Computed values

When PrSn2 (space group Cmmm) is calculated with HSE, the DOS within ~0.2 eV of EF is 0.372 states/eV per atom, the spin polarisation near the Fermi level is -1.25 % and the largest on-site spin moment is 2.035 Bohr magnetons.

We ran HISS on a neutral Cu antisite on the Au site (next to 3 Bi, 2 Cu and 3 Sn) in Au2Cu2Sn3Bi (space group P3m1) (32-atom simulation cell) and found that its DOS within ~0.4 eV of EF is 0.355 states/eV per atom.

When LiBC (space group P-6m2) is calculated with HSEsol, the compression modulus is 163 GPa.

When BaBePH (space group P3m1) is calculated with GGA-PBEsol, the heat of formation is -0.7 eV/atom.

We ran HSE on Al2V2O7 (space group C2/c) and found that its largest on-site spin moment is 0.816 Bohr magnetons.

When Ba7PbSi4O16 (space group Pm) is calculated with GGA-PBEsol, the ΔE_mix vs. Pnma Ba2SiO4 and Pnma Pb2SiO4 is 2.774 meV per atom.

When SrSnS2 (space group P21/m) is calculated with SevenNet-l3i5 (machine-learned potential), the V/N is 27 Å^3/atom.

We ran GGA-PBEsol on the (100) face of LaNiBN (space group P4/nmm) (5.6 Å thin film) (remark: doubtful) and found that its DOS within ~0.2 eV of EF is 0.524 states/eV per atom.

When PdAsO4 (space group I41md) is calculated with GGA-PBEsol, the C33 is 468.1 GPa, the C44 is 61.33 GPa, the Poisson's ratio (Voigt–Reuss–Hill average) is 0.375, the longitudinal sound speed in the polycrystalline material is 6.132 km/s, the aggregate shear-wave velocity VS is 2.744 km/s and the elastic Debye temperature θD is 420.6 K.

When the (11-20) face of MgHg3S3Se (space group R3m) (10.4 Å thin film) is calculated with HSE, the ionization potential is 6.1 eV.

When a neutral vacant Pb site (site 1 of 4) in Pb4Cd3S5Te2 (space group P1) (28-atom host supercell, chemical potentials taken from the elemental phases) is calculated with LDA (remark: doubtful: it includes the strain energy of another functional's geometry), the ΔEf is 2.0 eV.

We ran GGA-PBEsol on LaRu (space group P63/mmc) and found that its elastic Debye temperature θD is 195.4 K.

When Ti2CuAu3 (space group P4mm) is calculated with PBEsol+DMFT, the theoretical energy gap is 0.0 eV.

When a neutral H interstitial in Cu14ZnIn (space group P4/mmm) (32-atom cell, from the pure elements) is calculated with GAM (remark: doubtful: it includes the strain energy of another functional's geometry), the ΔEf is 0.6 eV.

When BaAg2O2 (space group I41/amd) is calculated with MACE-MPA-0 (machine-learned potential), the heat of formation is -1.2 eV/atom.

When a S-on-O substitution in škáchaite (CaCoC2O6) (1 out of 24) is calculated with PBEsol+DMFT, the highest long-lived on-site d-electron moment in the paramagnetic (PM) phase is 2.908 Bohr magnetons and the largest instantaneous d-electron local moment is 2.926 Bohr magnetons.

When Co3Al (space group P-6m2) is calculated with GGA-PBEsol, the V/N is 11 Å^3/atom.

We ran GGA-PBEsol on FrCrSe2 (space group R3m) and found that its elastic Debye temperature θD is 222.7 K.

We ran HSE on a Te-on-Cl substitution (site 2 of 2) in NiCl2 (space group P63mc) (1 out of 16) and found that its theoretical gap between the highest occupied and lowest unoccupied levels is 0.000 eV, its net spin magnetisation per cell is 15 Bohr magnetons and its largest on-site spin moment is 1.640 Bohr magnetons.

We ran GGA-PBEsol on Mg2MnCdS2Te2 (space group Cm) and found that its heat of formation is -0.7 eV/atom.

We ran r²SCAN+rVV10 on the (010) face of Cd4HgS4Se (space group Cm) (6.2 Å thin film) and found that its E_surf is 0.5 J/m^2.

We ran MACE-MPA-0 (machine-learned potential) on SrMg6AlIn (space group P4mm) and found that its compression modulus is 36 GPa.

We ran MS1 on a neutral vacant Ti site (15-fold site) in Ti4Al3 (space group Cmmm) (28-atom simulation cell) and found that its DOS within ~0.4 eV of EF is 0.737 states/eV per atom.

When the (100) face of SrZnOTe (space group Cmc21) (10.6 Å thin film) is calculated with GGA-PBEsol, the ionization potential is 4.9 eV.